Computed values

Q: What does HSE06 on r²SCAN geometries give for a Zn atom (bonded to 4 O; to 5 O without the defect; 2.09 Å from the defect) at an O vacancy (charge 0; the missing O was bonded to 3 In and 1 Zn; nearest metals In at 2.1 Å, Zn at 2.1 Å, In at 2.1 Å, In at 2.4 Å and In at 3.8 Å) in In-Zn-O in the amorphous phase (In:Zn at. ratio 5:1) (remark: such values missed their lab check; a learned potential made the glass; it may ionize in a larger cell)?
A: The quadrupole coupling C_Q of ⁶⁷Zn is 13.0 MHz.

Q: What does r²SCAN on HSE06 geometries give for the H-Ga pair (H(i)–Ga(Hf)) in ordered Hf0.5Zr0.5O2 in Pc, monoclinic (polar orthorhombic phase, Hf and Zr in alternate (001) planes, charge -1, spin 1/2, about C1 symmetry, nucleus: Zr with 7 O at 2.03 to 2.28 Å, 3.28 Å from the atom with the most spin) (remark: this charge is never the stable one; the isotropic part is numerically unsure by about 3 MHz; the isotropic part lacks core polarization; in a test radical the isotropic part was over 25% off the all-electron value)?
A: The isotropic ⁹¹Zr hyperfine coupling a is -2.73 MHz.

Task: estimate the HSE06 on r²SCAN geometries result for an O atom (bonded to 3 Ga; 3.13 Å from the defect) at an O vacancy with two H 4.2 and 7.2 Å away (charge +2; as one H on metal and a hydroxyl; the missing O was bonded to 3 Ga; the metals nearest to the vacant site are Ga at 1.9 Å, Ga at 2.2 Å, Ga at 2.3 Å, Ga at 3.0 Å and Ga at 3.0 Å) in In-Ga-O in the amorphous phase (In:Ga at. ratio 1:5) (remark: such values missed their lab check; a learned potential made the glass).
Answer: quadrupole coupling C_Q of ¹⁷O 5.40 MHz

Task: estimate the GGA-PBEsol result for perovskite SrZrO3 with 1 Y for Zr and 1 interstitial H in 8 formula units (lowest arrangement found, stress-free, space group P1, pseudocubic axes a ≤ b ≤ c, single domain at 0 K and fixed strain) (remark: the same calculation in r2SCAN+rVV10 missed its lab check; the cell is polar, so this may be a frozen ferroelectric's response).
Answer: lowest principal static permittivity 31.2, middle principal static permittivity 36.9 and highest principal static permittivity 42.1

Task: estimate the r²SCAN result for F at the (10-13)[1-210] symmetric tilt grain boundary in hcp Ru (one solute atom per 0.67 nm²) (remark: only its sign was checked against measurements; the host has moments that may be an artifact).
Answer: Rice-Wang change in the work of separation per solute atom (negative if embrittling) (solute at its most stable site on either fracture surface) -3.94 eV and change in the work of separation per area (solute at its most stable site on either fracture surface) -0.95 J/m²

Q: What does RPBE give for TaN (WC-type), (11-21) twin boundary, Cl on N site (one solute atom per 0.66 nm²) (remark: not checked against measurements)?
A: The Rice-Wang change in the work of separation per solute atom (negative if embrittling) (solute left where the cleavage finds it) is -4.39 eV.

Q: What does r²SCAN on HSE06 geometries give for the vacancy-Ca pair (V(Al)–Ca(Al)) in alpha-Al2O3 (charge -3, spin 1/2, about C1 symmetry, nucleus: Al with 6 O at 1.83 to 1.98 Å, 1.83 Å from the atom with the most spin) (remark: the isotropic part lacks core polarization)?
A: The isotropic ²⁷Al hyperfine coupling a is -22.7 MHz and the axial ²⁷Al hyperfine coupling b (A∥ = a + 2b) is 0.63 MHz.

Task: estimate the ωB97M-V//ωB97X-D3(BJ) result for the reactant complex of the gas-phase abstraction Pt(CH3)3Cp + O → Pt(CH2)(CH3)2Cp + OH (triplet) (remark: not checked against measurements).
Answer: enthalpy at 298 K relative to the separated reactants -12.0 kJ/mol